Computed values

[an independent-particle absorption spectrum (r²SCAN, shifted to HSE06's gap)] ordered Mg0.2Zn0.8Te (P3m1), gap: HSE06, wavelength: 589, thickness: 500: calculated optical absorption edge minus bandgap = 0.11 eV, index of refraction n for 589 nm light = 2.89, optical anisotropy Δn (589 nm) = 0.026
[isotropic Eliashberg theory in r²SCAN] Y4ThN5 (I4/m): isotropic Eliashberg Tc (r2SCAN) = 0.0 K
[r2SCAN meta-GGA] AlNb2 (P4_2/mnm): 300 K resistivity of 8-nm-wide square nanowires from r2SCAN, corrected for spin-orbit interaction where applicable = 143.1 μΩ·cm, electron transport relaxation time τtr at 300 K (Drude model, r2SCAN, incl. any SOC correction) = 8.1 fs, phonon-limited resistivity at 77 K from the Ziman formula (r2SCAN, including any spin-orbit correction) = 16.96 μΩ·cm, plasma frequency ωp (r²SCAN, with any spin-orbit correction) = 2.22 eV, phonon-limited (1/ρ)(dρ/dT) at T = 300 K = 0.369 % per K, maximum-to-minimum directional resistivity ratio from r2SCAN with any spin-orbit coupling correction = 1.05
[r²SCAN+rVV10] Bi2Pb2Hg (I4/mmm): formation energy from the elements = 0.1 eV atom⁻¹